| formula | space group | system | functional | remark | result | measured |
|---|---|---|---|---|---|---|
| monoclinic LiAgF4 | C2/c, No. 15 | - | r2SCAN+rVV10 | - | net spin moment 0.00 μ_B/atom | - |
| monoclinic MgAu2Cl4 | P2/m, No. 10 | - | r2SCANh | - | theoretical energy band gap 3.89 eV | - |
| triclinic Cd4AuAl(BF4)4F12 | P-1, No. 2 | - | r2SCAN+rVV10 | - | volume per atom 11.9 A^3/atom | - |
| 1T-RhTe2 | P-3m1 | - | r2SCAN+rVV10 | - | shear modulus 22 GPa; Young's modulus 59 GPa | - |
| trigonal Al4Si3P8 | P3m1, No. 156 | - | DFT-r2SCAN | - | net spin moment 0.00 μ_B/atom | - |
| orthorhombic PaSiSe | Pnma, No. 62 | - | DFT-r2SCAN | - | theoretical energy band gap 0.14 eV | - |
| orthorhombic MgPdSi | Pnma, No. 62 | - | DFT-r2SCAN | - | bulk modulus 114 GPa | - |
| cubic bismuth orthosilicate | I-43d, No. 220 | - | DFT-r2SCAN | - | total (electronic + ionic) dielectric constant 15.6 | static permittivity 13.7 (eulytite, single crystal, 298 K) |
| tetragonal Y2Be2SiO7 (100) surface | P-421m, No. 113 | - | DFT-r2SCAN | - | IP 5.99 eV | - |
| rhombohedral cobalt(II) selenide | R3m, No. 160 | - | DFT-PBEsol | - | net spin moment 0.00 μ_B/atom | - |
| BaSc2Se4 | Pnma | - | r2SCAN+rVV10 | - | net spin moment 0.00 μ_B/atom | - |
| Mn15Si17O48 | P1 | - | r2SCAN+U | the magnetic order is undecided | largest atomic magnetic moment 4.23 Bohr magnetons; saturation magnetic polarisation J_s 0.06 T; energetic preference for ferromagnetism over the lowest-lying alternative ordering -12 meV per magnetic atom | - |
| Tl4ZrO4 | P-1 | - | DFT-r2SCAN | - | crystallographic density D_x 8.15 g/cm^3; energy above the convex hull of competing phases 110 meV/atom; cohesion energy 4.40 eV atom⁻¹ | - |
| hexagonal CaMg2Te3 | P63/mmc, No. 194 | carriers: holes | HSE06 with spin-orbit coupling where it matters, at 300 K | - | density of states effective mass of holes calculated with the HSE06 hybrid functional 0.53 mₑ | - |
| orthorhombic Sr3LaZnRuO8 | Amm2, No. 38 | - | DFT-r2SCAN | - | heat of formation -2.58 eV atom⁻¹ | - |
| tetragonal SnTe3 (114) surface | P4/mmm, No. 123 | - | r2SCAN+rVV10 | - | γ_surf 0.29 J m-2 | - |